r2SCAN with spin-orbit coupling run on Zn3BeTe4 (I-42m) finished: r²SCAN linear spin-splitting constant α_CBM = 0.25 eV Å, Rashba contribution to the spin texture at the conduction band edge (r2SCAN) = 100 %, fraction of the CBM spin texture along a single axis (r2SCAN) = 50 %, r²SCAN-calculated overall uniaxial share of spin polarisation at the conduction band edge = 50 %, valley splitting Δv of the valence band edge at the r²SCAN level = 0.000 meV